A (101)-oriented surface of orthorhombic ScGe (scandium monogermanide) (space group Cmcm) was studied in r2SCAN, where its surface energy per unit area equals 1.1 J m-2.

The (01-12) surface of PdSnF6 (space group R-3) was studied in r2SCAN, where its surface energy per unit area equals 0.4 J m-2.

Within r2SCAN, a (151)-oriented orthorhombic Nb5Ti surface (space group Cmmm) is found to have a surface energy per unit area of 2.4 J m-2.

Within r2SCAN, a (0001)-oriented trigonal Ba3N8O6P6 surface (space group P-3) is found to have a surface energy per unit area of 0.9 J m-2.